Calculated properties

Compound & Space group & Method & Incompressibility [GPa] \\
\hline
NaGaH3 & P21/c & DFT (r2SCAN) & 18 \\
CoNi3Ge2Si2 & Pmn21 & DFT (r2SCAN) & 173 \\
GdHS & P-6m2 & DFT (r2SCAN) & 94 \\
Au2Ta & Immm, orthorhombic & DFT (r2SCAN) & 207 \\
Fe2Sc4CsTe2 & P4/mmm, tetragonal & DFT (r2SCAN) & 32 \\
HgBe4Po4Te & I-4, tetragonal & DFT (r2SCAN) & 48 \\
BiCs3Se3 & P2_13, cubic & r2SCAN+rVV10 & 12 \\
AlGa2Ni2 & P-3m1, trigonal & DFT-PBEsol & 143 \\
Cd3CaSb4O14 & R-3m, rhombohedral & r2SCAN+rVV10 & 179 \\
Hf2ZrC2N & Immm & DFT (r2SCAN) & 253 \\
TiFe2Si & Cm, monoclinic & DFT (r2SCAN) & 170 \\
Ga16Ir7Lu6 & Fm-3m, cubic & DFT (r2SCAN) & 144 \\
MgRh3Ga2 & P-3m1 & DFT (r2SCAN) & 186 \\
MgNb2O5 & Cmcm & DFT (r2SCAN) & 165 \\
Mo15HfC8 & P1, triclinic & DFT (r2SCAN) & 298 \\
TcSn16Zr6CeO48 & P-31m, trigonal & DFT (r2SCAN) & 197 \\
CaAlGeN3 & P21 & DFT (r2SCAN) & 165 \\
CaNi4O8 & R-3m & r2SCAN+U+rVV10 & 110 \\
Lu4Na2Si8PN17 & Cm, monoclinic & DFT (r2SCAN) & 188 \\
Ga12IrSm4 & Im-3m, cubic & DFT (r2SCAN) & 89 \\
V6O11F & Amm2, orthorhombic & DFT (r2SCAN) & 213 \\
ZnCaLiSiC6 & P-3m1, trigonal & DFT (r2SCAN) & 103 \\
Ag2Pt & Cmcm, orthorhombic & r2SCAN+rVV10 & 157 \\
SnPb7Te8 & P-1, triclinic & r2SCAN+rVV10 & 45 \\